* Cs2TlInCl4 (P2/m): r2SCAN+rVV10 effective mass of electrons along the crystallographic b axis 0.48 m₀, electron effective mass along [001] 0.49 m₀, effective electron mass along a* 0.63 m₀
* URa$_2$K$_3$O$_6$ (C2/m): r2SCAN+U m$_e$* (4° from c*) 0.91 m₀, conduction-band effective mass at 4° from the a axis 2.0 m₀, effective mass of electrons along the crystallographic b axis 3.0 m₀
* K2Nb3Br9 (C2/m): r2SCAN+rVV10 electron effective mass m* along a direction tilted 8° from the reciprocal axis a* 4.6 m₀, effective mass of electrons at an angle of 8° to the crystallographic c axis 6.3 m₀, effective mass of electrons along the crystallographic b axis 8.7 m₀
* MgBr$_2$·H$_2$O (Pnma): r2SCAN+rVV10 m$_e$* along a 0.32 m₀, effective mass of electrons along the crystallographic b axis 0.33 m₀, electron effective mass along [001] 0.35 m₀
* CrO(PO4) (P-1): r2SCAN+U+rVV10 conduction-band effective mass at 8° to the b direction 0.67 m₀, conduction-band effective mass at 8° from the a axis 3.2 m₀, effective electron mass along c* 44 m₀
* Yb2CuGe4O12 (P-1): r²SCAN conduction-band effective mass at 8° to the b direction 50 m₀
* C$_{15}$H$_6$F$_4$INO (P2$_1$): r2SCAN+rVV10 m$_e$* along a 2.0 m₀
* CrCaLi$_2$O$_4$ (I$\bar{4}$2m): r2SCAN+U electron effective mass in the ab plane 15 m₀
* NaYbC$_2$O$_6$ (Pmc2$_1$): r²SCAN electron effective mass along [001] 19 m₀
* Na6CrCl8 (I4/mmm): r2SCAN+U electron effective mass in the ab plane 3.6 m₀
* RbTl3I4 (Cmmm): r2SCAN+rVV10 m$_e$* along a 0.26 m₀, electron effective mass along [001] 0.28 m₀, effective mass of electrons along the crystallographic b axis 0.84 m₀
* HgCaBr$_2$ (R$\bar{3}$m): r2SCAN+rVV10 electron effective mass in the ab plane 0.58 m₀, electron effective mass along [001] 5.7 m₀
* CH$_8$BN (Pnma): r2SCAN+rVV10 effective mass of electrons along the crystallographic b axis 0.72 m₀, m$_e$* along a 0.77 m₀, electron effective mass along [001] 1.0 m₀
* GaCoSe$_3$ (Pnma): r²SCAN effective mass of electrons along the crystallographic b axis 1.5 m₀, electron effective mass along [001] 1.5 m₀, m$_e$* along a 2.0 m₀
* AgTlKF$_6$ (C2): r²SCAN effective electron mass at 3° to the [101] direction 21 m₀, effective mass of electrons along the crystallographic b axis 26 m₀
* TlBaVO4 (Pnma): r²SCAN m$_e$* along a 2.2 m₀, effective mass of electrons along the crystallographic b axis 2.3 m₀, electron effective mass along [001] 11 m₀
* K$_2$InSi$_4$O$_{11}$H (P2$_1$/m): r²SCAN effective mass of electrons along the crystallographic b axis 0.49 m₀, effective electron mass at 8° to the [10$\bar{1}$] direction 0.51 m₀, effective electron mass at 9° to the [101] direction 0.53 m₀
* IrAc$_2$O$_6$ (P2$_1$/c): r²SCAN conduction-band effective mass at 16° from the a axis 1.9 m₀, m$_e$* (16° from c*) 5.2 m₀, effective mass of electrons along the crystallographic b axis 5.2 m₀
* Ca$_2$PdP$_2$O$_8$ (C2/m): r²SCAN effective mass of electrons along the crystallographic b axis 0.83 m₀
* OsAgCsBr$_6$ (P312): r2SCAN+rVV10 electron effective mass in the ab plane 10 m₀
* TiHf$_2$Mg$_3$N$_6$ (C2/m): r²SCAN effective mass of electrons along the crystallographic b axis 0.33 m₀, effective mass of electrons at an angle of 3° to the crystallographic c axis 0.43 m₀, electron effective mass m* along a direction tilted 3° from the reciprocal axis a* 1.4 m₀
* marcasite-type FeP$_2$: r²SCAN m$_e$* along a 0.88 m₀, electron effective mass along [001] 1.1 m₀, effective mass of electrons along the crystallographic b axis 2.6 m₀
* Tl2CeBiS4 (P2/m): r2SCAN+rVV10 effective mass of electrons along the crystallographic b axis 0.26 m₀, conduction-band effective mass along the [101] axis 0.26 m₀, effective electron mass at 6° to the [10$\bar{1}$] direction 1.1 m₀
* NpNaRbO$_4$ (I4mm): r²SCAN electron effective mass in the ab plane 1.6 m₀